At the harmonic transition-state theory on rev-vdW-DF2 level, the TaF₅* + AlH₃* → AlH₃F* + TaF₄* step on the (110) surface of Al₃Ta with Al termination (remark: this method missed its lab check on barriers) shows a log₁₀(k_1/s⁻¹), forward step, per site with θ = 1 for each adsorbed reactant, T = 200 °C of 9.2, a log₁₀(k_1/s⁻¹), forward step, per site with θ = 1 for each adsorbed reactant, T = 300 °C of 9.9, a log₁₀(k_1/s⁻¹), forward step, per site with θ = 1 for each adsorbed reactant, T = 400 °C of 10.5 and a log10 k_b (s⁻¹ per site, unit coverages) at 300 °C of 8.0. According to r2SCAN+rVV10, the reaction aniline → C6H6N* + H* (by C-H scission, with the H going to the surface's O) on Mo(110)-(2×1)-O (0.5 ML, threefold hollow sites) (1.12 nm² supercell) has a H–O separation at the saddle point for the bond that forms of 1.13 Å, a d_TS(C–H) of the bond cleaved in the reaction of 1.52 Å and a lower bound on ν_imag of the transition state of 812 cm-1. According to LAK on r2SCAN geometries, InGaZnO4 (R3m) with Ca on 25% of the Zn sites (3.1×10²¹ cm⁻³) (crystal with Ga and Zn in separate layers, periodic array of neutral dopants, at the undoped r2SCAN lattice, no spin-orbit coupling) (remark: not checked against measurements) has a doping-induced valence band edge shift (aligned at the host cores) of -0.254 eV, a retained spectral weight at the valence band maximum (VBM) of 78 %, a calcium character of the valence band edge of 1.8 %, a CBM energy of the doped crystal relative to the pristine CBM, after alignment at the host cores of 0.150 eV, a CBM spectral weight of 93 % and an atom-projected weight of Ca at the conduction band edge E_C of 0.9 %. According to r2SCAN, W on In's site with added H near the interface of amorphous Al2O3 on bixbyite In2O3(001) (0.9 Å into the bixbyite In2O3 from interface 1) (remark: one site in one model; the passivant doesn't stay bonded at the defect; its depth differs with its charge; not checked against measurements) has a binding energy of H relative to a free H atom (positive if bound), charge state +3 before and after binding of 2.62 eV, a binding energy of H relative to a free H atom (positive if bound), charge state +2 before and after binding of 1.62 eV, an energy gained by binding a free H atom with the Fermi level at the top of the valence band of bixbyite In₂O₃ of 4.41 eV, an energy released on binding a free H atom with the Fermi level in the middle of the band gap of bixbyite In₂O₃ of 3.57 eV and a binding energy relative to an isolated H atom with the Fermi level at the conduction band minimum of bixbyite In₂O₃ (positive = bound) of 2.74 eV. According to r2SCAN, an O vacancy near the interface of amorphous HfO2 on amorphous InGaZnO4 (2.4 Å into the amorphous InGaZnO4 from interface 1, at a site bonded to 1 Ga + 2 In + 1 Zn) (remark: one site in one model; shallow levels aren't counted; includes a wider rearrangement of the stack; a lower structure may be missing) has a stable charge state q for any E_F in the a-InGaZnO₄ gap of 2 e. At the r2SCAN+rVV10 level, an F atom (in F4Mo; bonded to Mo, and to W of the surface; one of 3 alike) of reacted MoF6 (split into F4Mo (on W) and 2 × F (on W)) on bare W(110) (coverage 0.88 per nm²) (remark: other products may be lower) shows a fluorine–molybdenum bond length of 2.05 Å, a F–W(surf) bond length of 2.12 Å and a vertical offset Δz from the highest non-H atom of the pre-adsorption surface of 2.2 Å. According to rev-vdW-DF2, OSiO adsorbed on Ni-terminated δ-Ni2Si(100) (axes b < a < c) has a minimum adsorbate–surface O–Ni distance of 1.96 Å, a minimum adsorbate–surface Si–Ni distance of 2.17 Å, a shortest Si-Si bond length at the adsorbate/surface interface of 2.58 Å, a minimum adsorbate–surface O–Si distance of 1.75 Å and a longest O-Si bond length in the adsorbate of 1.67 Å. At the rev-vdW-DF2//r2SCAN+rVV10 level, the reaction Sc (adatom) + Al (top layer) → Sc (top layer) + Al (adatom) (an adatom's exchange into the top layer) on clean AlN(10-10) (1.23 nm² cell) (remark: not checked against measurements) shows an activation barrier of 1.56 eV and a reverse reaction barrier of 1.90 eV. According to HSE06, the point defect Ruᵢ in GeAsSe in Pnna, #52 (remark: a lower state may be missing; less sure for a partly filled d or f shell; this method missed its lab check) has a (-/0) thermodynamic transition level above the valence band edge of 1.71 eV and a (-/0) thermodynamic transition level below the conduction band edge of 0.60 eV. According to PBE0-D3(BJ)//ωB97X-D3(BJ), gaseous Fe(CO)4(NCMe) (name: (acetonitrile)tetracarbonyliron) (remark: not checked against measurements; the double hybrid and the other functionals disagree) has a vertical IE of 7.28 eV, an IP_ad of 6.50 eV and an AEA (anion consists of loosely bound fragments) of 1.70 eV. According to RPBE//r2SCAN+rVV10, the reaction NiCp2 → Ni(C5H5)* + C5H5* (NiCp2 = bis(cyclopentadienyl)nickel) on clean ruthenium (0001) surface (1.01 nm² supercell) (remark: not checked against measurements) has a reaction energy to the adsorbed products relative to the separated reactants (annealed surface) of -1.28 eV. At the B3LYP-D4/C-PCM level, the transition state in the aqueous cleavage of the Si-Ge bond of SiH2(GeH3)-GeH3 (a cluster model of SiGe) by HF with H3O⁺ (3 further explicit waters, etchant at 1 mol/L, its parts already together, direct path with no adduct; at this point: Si-F forms, Si-Ge breaks and 3 H transfers) shows a r(Si–Ge_leaving) of 2.862 Å, a magnitude of the imaginary wavenumber of 64 cm-1, a Si···F distance for the bond being formed of 1.741 Å and a ∠(forming bond, bond to LG) of 170 degrees.